Computed values

formula, symmetry, theory, Mn orbital moment for magnetization along the c axis [μB], Mn orbital magnetic moment (spin quantization axis along a) [μB]
Mn6MgSi6, P6/mmm, r2SCAN + SOC, 0.022, 0.016